Calculated properties

Task: estimate the DFT-r2SCAN result for the (011̄3) face of trigonal Fe₇Ni₂ (space group P3̄m1, No. 164).
Answer: surface formation energy 2.36 J/m^2

Task: estimate the DFT-r2SCAN result for the (102̄) face of monoclinic Ca₂Cu₇Al₃ (space group P2/m, No. 10).
Answer: surface formation energy 1.37 J/m^2

Q: What does r²SCAN+rVV10 give for the (0001) surface of LaZnSn (space group P63/mmc)?
A: The surface formation energy is 1.39 J/m^2.

Q: What does DFT-r2SCAN give for the (010) face of orthorhombic Mg₂AlSbN₄ (space group Pmn2₁, No. 31)?
A: The surface formation energy is 1.36 J/m^2.